Crystal; Space group; Functional; Formation energy [eV/atom]
CeBiCl6; C2/m; r2SCAN+rVV10; -1.91